| formula | symmetry | case | theory | remark | result |
|---|---|---|---|---|---|
| HfFeBC | P4/nmm | +1.5% biaxial strain in the (001) plane | PET-OMat-S (machine-learned potential) | not the ground state | volume per atom 10.8 Å³/atom |
| dialuminum tritelluride (Al2Te3) | I41md | cell parameters taken from Ga2Te3 | GGA-PBEsol | - | average nearest-neighbor distance 2.604 Å; mean distance between the aluminum site and the 4 closest atoms 2.639 Å |